DFT results

- YAu2 (space group I4/mmm), (001) surface, 4.5 Å film: DFT-LDA DOS near EF (about ±0.2 eV) 0.672 states/eV per atom
- GaIrZr4 (space group I422), (100)-oriented surface, 9.9-Å-thick slab: hybrid DFT (HSE06) DOS near EF (about ±0.2 eV) 0.754 states/eV per atom